Relaxed structures from a DFT study of InMe3 adsorbed on bare diamond(100), with symmetric dimers (2×1)

They can include metastable forms and reference structures, such as a clean host or a free molecule. Learned potentials proposed many of the starting structures, and made any amorphous part.

A slab (C131H25In), relaxed in r2SCAN+rVV10 with the first 64 atoms held:
157
Lattice="10.0616 0 0 0 10.0616 0 0 0 28" pbc="T T F"
H 0.001 0.067 5
H 2.516 0.067 5
H 5.032 0.066 5
H 7.547 0.067 5
H 0.001 2.549 5.038
H 2.516 2.549 5.038
H 5.032 2.549 5.038
H 7.547 2.549 5.038
H 0 5.096 5.001
H 2.516 5.096 5.001
H 5.031 5.096 5.001
H 7.546 5.096 5.001
H 0 7.579 5.038
H 2.516 7.579 5.038
H 5.031 7.579 5.038
H 7.546 7.579 5.038
C 0.001 0.481 6.013
C 2.516 0.481 6.013
C 5.032 0.481 6.013
C 7.547 0.481 6.013
C 0.001 2.103 6.038
C 2.516 2.103 6.038
C 5.032 2.103 6.038
C 7.547 2.103 6.038
C 0.001 5.511 6.014
C 2.516 5.511 6.014
C 5.031 5.511 6.014
C 7.547 5.511 6.014
C 0 7.133 6.038
C 2.516 7.133 6.038
C 5.031 7.133 6.038
C 7.547 7.133 6.038
C 1.258 0.115 6.818
C 3.774 0.115 6.818
C 6.289 0.115 6.818
C 8.805 0.115 6.818
C 1.258 5.146 6.818
C 3.774 5.146 6.818
C 6.289 5.146 6.818
C 8.804 5.146 6.818
C 1.258 2.451 6.853
C 3.774 2.451 6.853
C 6.289 2.451 6.853
C 8.805 2.451 6.853
C 1.258 7.481 6.852
C 3.774 7.481 6.853
C 6.289 7.481 6.853
C 8.804 7.481 6.853
C 1.258 3.819 7.641
C 3.774 3.819 7.641
C 6.289 3.819 7.641
C 8.804 3.819 7.641
C 1.258 8.85 7.641
C 3.774 8.85 7.641
C 6.289 8.85 7.641
C 8.804 8.85 7.641
C 1.258 1.255 7.83
C 3.774 1.255 7.829
C 6.289 1.255 7.83
C 8.805 1.255 7.829
C 1.258 6.286 7.829
C 3.774 6.286 7.83
C 6.289 6.286 7.83
C 8.804 6.286 7.83
C 0.001 3.821 8.564
C 2.516 3.821 8.564
C 5.031 3.821 8.564
C 7.547 3.822 8.561
C 5.035 8.85 8.57
C 7.547 8.85 8.565
C 10.059 8.849 8.57
C 2.516 8.851 8.564
C 0 1.256 8.681
C 2.516 1.257 8.681
C 5.032 1.256 8.681
C 7.547 1.257 8.68
C 2.516 6.288 8.679
C 5.034 6.291 8.684
C 7.547 6.29 8.68
C 10.06 6.291 8.684
C 0 2.563 9.438
C 2.516 2.564 9.438
C 5.032 2.563 9.438
C 7.547 2.567 9.434
C 2.516 7.595 9.435
C 7.547 7.594 9.44
C 5.043 7.595 9.452
C 10.051 7.595 9.452
C 2.516 0.014 9.601
C 5.033 0.013 9.602
C 7.547 0.014 9.598
C 10.06 0.013 9.602
C 0.001 5.044 9.595
C 2.516 5.044 9.597
C 5.031 5.044 9.595
C 7.547 5.043 9.591
C 1.258 2.565 10.274
C 3.774 2.565 10.274
C 6.292 2.574 10.271
C 8.801 2.574 10.271
C 1.257 7.597 10.273
C 3.774 7.597 10.273
C 6.317 7.596 10.3
C 8.777 7.595 10.3
C 1.257 0.012 10.544
C 3.775 0.012 10.544
C 6.294 0.008 10.542
C 8.8 0.008 10.542
C 1.259 5.045 10.538
C 3.773 5.045 10.538
C 6.288 5.048 10.529
C 8.805 5.048 10.528
C 1.257 1.377 11.329
C 3.775 1.377 11.329
C 6.291 1.375 11.331
C 8.802 1.375 11.331
C 6.288 3.714 11.342
C 8.805 3.714 11.342
C 1.257 6.406 11.321
C 3.774 6.406 11.321
C 6.311 6.406 11.315
C 8.782 6.406 11.315
C 1.259 3.71 11.351
C 3.772 3.71 11.351
C 1.256 8.736 11.35
C 3.776 8.736 11.351
C 6.311 8.727 11.353
C 8.783 8.727 11.353
C 2.516 1.85 12.01
C 5.034 1.852 12.013
C 7.547 1.872 11.981
C 10.059 1.852 12.013
C 0 3.227 12.015
C 2.516 3.225 12.025
C 5.032 3.227 12.015
C 2.516 6.877 12.008
C 5.04 6.875 11.986
C 10.054 6.875 11.986
C 2.516 8.252 12.023
C 5.039 8.252 12.016
C 10.054 8.252 12.016
C 7.547 3.261 12.059
C 7.547 6.716 12.163
C 7.547 8.356 12.204
C 7.547 8.951 13.6
H 7.543 10.046 13.58
In 7.546 5.467 14.026
H 6.659 8.63 14.148
H 8.438 8.636 14.146
H 0.226 5.193 14.194
H 4.803 5.194 14.194
C 5.614 5.042 14.906
C 9.477 5.044 14.907
H 5.585 4.013 15.265
H 9.505 4.016 15.27
H 5.456 5.713 15.753
H 9.637 5.718 15.752
